{"compound": "gas-phase dissociative ionization e⁻ + BeMe → Be + CH3⁺ + 2 e⁻", "method": "CCSD(T)//ωB97X-D3(BJ)", "remark": "not checked against measurements", "0 K thermochemical limit for the reaction [eV]": 11.87}
{"compound": "Ca-doped, O-deficient tetragonal Hf0.5Zr0.5O2 (P42/nmc) with Ca on 3.12% of cation sites and compensating vacancies on 1.56% of O sites", "system": "epitaxially strained to the (111) plane of the polar phase at -3% biaxial strain, in its own lowest-energy orientation, single Zr16Hf15CaO63 SQS", "method": "GGA-PBEsol", "remark": "the same calculation in r2SCAN+rVV10 missed its lab check; the tetragonal cell is distorted, and is tetragonal only on average", "energy difference from the polar Pca2_1 film, E − E_film(Pca2_1) [meV per formula unit]": -31.8}
{"compound": "single Ta atom on suspended monolayer h-BN with a six-atom nanopore (one ring missing), 6 rim atoms each saturated by one H", "method": "r2SCAN+rVV10", "remark": "not checked against measurements; leaving the opening costs more; a lower state that displaces an atom of the sheet isn't counted", "penetration barrier through the sheet from the most stable site [eV]": 0.32}
{"compound": "gaseous SnMe3(dmp)", "system": "name: (3-dimethylaminopropyl)trimethyltin", "method": "ωB97X-D3(BJ)", "smallest tin–carbon internuclear separation (central atom to ligand) [Å]": 2.137, "center-to-ligand d_max(Sn–C) [Å]": 2.152, "interatomic distance d(Sn-N) [Å]": 3.104, "smallest C–Sn–C bond angle [degrees]": 103, "max. bond angle C-Sn-C [degrees]": 115, "C-Sn-N bond angle (min.) [degrees]": 70}
{"compound": "TiSi2", "space_group": "Fddd, no. 70", "system": "C54, lattice parameters b < a < c, under purely uniaxial tensile stress in the [001] direction", "method": "RPBE", "remark": "past the first instability in r2SCAN", "true stress at 10% elongation [GPa]": 22.7, "true stress at 12.5% elongation [GPa]": 24.6, "true stress at 15% elongation [GPa]": 26.1, "true stress at 17.5% elongation [GPa]": 27.3, "true stress at 20% elongation [GPa]": 28.0, "true stress at 22.5% elongation [GPa]": 28.0}
{"compound": "Pca2₁ Hf0.5Zr0.5O2 with Sc on 12.5% and Nb on 12.5% of the cation sites", "system": "no applied stress, random alloy modelled by one Hf12Zr12Sc4Nb4O64 SQS, single-domain, axis convention: 1 the longest axis, 3 parallel to P on the fluorite-referenced branch", "method": "HSE", "remark": "not checked against measurements", "d33 [pm/V]": -1.7, "d31 [pm/V]": -8.0, "d32 [pm/V]": -2.2, "d15 [pm/V]": -6.4, "d24 [pm/V]": 6.7, "film piezoelectric modulus d33,f under substrate clamping, along c [pm/V]": -3.97}
{"compound": "reaction Hf(N(CH3)2)4* → Hf(CH3NCH2)(N(CH3)2)3* + H* on Hf/N-terminated HfN(100)", "method": "r2SCAN+rVV10//rev-vdW-DF2", "remark": "the same calculation in rev-vdW-DF2 missed its lab check; the program warned about an electronic state; the barrier may be too low, as DFT didn't follow the whole path", "forward activation barrier from the adsorbed reactant [eV]": 0.29, "E_TS relative to the gas-phase reactant [eV]": -3.52}
{"compound": "amorphous In-Ga-Zn-O (In:Ga:Zn = 1:2:1)", "system": "O atom (neighbours Ga at 1.90 Å (which has 4 O), Zn at 1.96 Å (4 O), Zn at 2.00 Å (4 O); 2.09 Å from the defect) at an O vacancy (charge +1; the missing O was bonded to 1 In and 2 Ga; nearest metals Ga at 1.7 Å, In at 1.8 Å, Ga at 2.8 Å, Zn at 3.3 Å and Ga at 3.4 Å)", "method": "HSE06 on r2SCAN geometries", "remark": "not checked against measurements; a learned potential made the glass; this form is never the stable one in HSE06", "¹⁷O isotropic hyperfine coupling constant [MHz]": -61.1, "¹⁷O hyperfine tensor eigenvalue closest to zero [MHz]": -52.6, "¹⁷O hyperfine tensor eigenvalue of second-largest magnitude [MHz]": -53.1, "principal value of A(¹⁷O) with the largest magnitude [MHz]": -77.6}
{"compound": "amorphous Al2O3 with 7.2 OH/nm²", "system": "reaction [C4H9O3P]H* + MoCl5 → [C4H9O3P]MoCl4* + HCl at a full inhibitor layer of butylphosphonic acid (bound by BuPO3H2 + OH* → PC4H10O3* + H2O; 5.4 per nm²), in-plane cell area 1.11 nm²", "method": "HSE06-D3(BJ)//r2SCAN+rVV10", "remark": "not checked against measurements; a chelated product may be lower; one patch of a glass that a learned potential made; the reference layer relaxed to a lower form; the slab has a lower form", "overall reaction energy, separated reactants to separated products [eV]": 0.36}
{"compound": "Si(110) with one H on every top Si atom after H→F exchange of 0.8 per nm²", "system": "1.25 nm² slab cell", "method": "r2SCAN+rVV10", "mean Bader charge of added F bonded to 1 Si [e]": -0.89, "mean F-Si bond distance for added F coordinated to 1 Si [Å]": 1.619}
{"compound": "gas-phase dissociative electron attachment e⁻ + WOCl4(SMe2) → WOCl3(SMe2)⁻ + Cl", "method": "B2GP-PLYP-D3(BJ)//ωB97X-D3(BJ)", "remark": "not checked against measurements", "0 K thermochemical limit for the reaction [eV]": 0.72}
{"compound": "gas-phase reaction ReO3Et → ReO3 + Et", "method": "CCSD(T)//PBE0-D3(BJ)", "bond dissociation enthalpy at 298 K [kJ mol⁻¹]": 324.1}
{"compound": "gas-phase dissociative electron attachment e⁻ + Ta(NtBu)(NEtMe) → Ta(NEtMe)⁻ + NtBu", "method": "B2GP-PLYP-D3(BJ)//ωB97X-D3(BJ)", "remark": "not checked against measurements", "0 K thermochemical limit for the reaction [eV]": 6.22}
{"compound": "vacuum-separated ZrO2 (011) slab containing 8 cation layers and constructed from the monoclinic structure (space group P21/c)", "system": "4 H2O(ads) per side per cell, cell area 38 Å²", "method": "PBEsol on r2SCAN+rVV10 geometries", "remark": "not checked against measurements", "formation energy relative to monoclinic P21/c bulk and gas-phase H2O at 0 K [meV per cation]": -172.0}
{"compound": "CH3OH on Si-terminated CoSi2(111)", "method": "detailed balance with unit sticking on rev-vdW-DF2", "remark": "this method missed its lab check on binding energies", "log₁₀ of the desorption rate coefficient in s⁻¹ at 200 °C": 10.8, "log₁₀ of the desorption rate coefficient in s⁻¹ at 300 °C": 11.7, "log₁₀ of the desorption rate coefficient in s⁻¹ at 400 °C": 12.2}
{"compound": "InGaZnO4", "space_group": "P2/m, no. 10", "system": "nitrogen-for-oxygen substitution complexed with an oxygen vacancy defect, cation-ordered, O sites with 2 Ga + 2 Zn (mean 2.03 Å) and 3 In + 1 Zn (mean 2.12 Å) neighbours, moment 0 μB in charge state +3 and 1 μB in charge state +2", "method": "HSE", "remark": "one charge is never the lowest (negative U); the pair isn't bound at some charges; an unsure charge correction", "(+3/+2) CTL above the VBM [eV]": 0.72, "(+3/+2) CTL below the CBM [eV]": 2.30}